Q: What does r2SCAN+rVV10 give for tetragonal P42/nmc ZrO2 co-doped with V on 3.12% of cation sites and N on 1.56% of anion sites (stress-free, one quasi-random Zr31VO63N cell)?
A: The Bader charge of V (average) is 2.21 e, the Bader charge of Zr (average) is 2.70 e, the Bader charge of O (average) is -1.34 e and the Bader charge of N (average) is -1.35 e.